LaAlSi₂ (No. 164); r²SCAN; formation energy per atom: -0.56 eV atom⁻¹
Y3ZnN (Pnma); r²SCAN; volume per atom: 21.3 A^3/atom